Simulation summary

When Mn2FeNi2 in No. 12 is calculated with PBEsol, the magnetic moment per atom is 0.7 Bohr magnetons per atom. We ran OFR2 on a (001) film of Co2PtNi2 (about 8 Å thick ({110} on the underlying tetragonal axes), with Pd for the outermost Co) and found that its magnetic moment per atom is 0.8 Bohr magnetons per atom. We ran PBEsol on Cr4Fe8Al3Ga in P-43m (remark: doubtful) and found that its magnetic moment per atom is 0.7 Bohr magnetons per atom. When U4Ir4TlIn in P4/m is calculated with LDA, the magnetic moment per atom is 0.2 Bohr magnetons per atom. We ran r²SCAN on a NaRuPb2O6(001) slab in No. 14 (12.1 Å thin film) and found that its magnetic moment per atom is 0.1 Bohr magnetons per atom. We ran HSE06 on a KTbS2(11-20) slab in No. 166 (8.0 Å thin film) and found that its magnetic moment per atom is 1.5 Bohr magnetons per atom. We ran PBEsol on a (11-20) film of TaNi2P2 (about 15 Å thick (on the ordered crystal's own axes), with Co for the outermost Ni) and found that its magnetic moment per atom is 0.0 Bohr magnetons per atom. We ran PBEsol on a VPdAu(110) slab in No. 107 (3.9 Å thin film) (remark: doubtful) and found that its magnetic moment per atom is 0.5 Bohr magnetons per atom.